crystal, system, theory, "min. Ti-Mo interatomic distance, d_min [angstrom]", net Bader charge of the Ti solute atom [e], dilation normal to the GB plane relative to the clean GB [angstrom]
solute Ti at the Σ11 (113) [1-10] symmetric tilt boundary of a bcc Mo bicrystal, "substituting for Mo, 3.04 solute atoms per nm²", DFT (r2SCAN), 2.65, 1.31, 0.03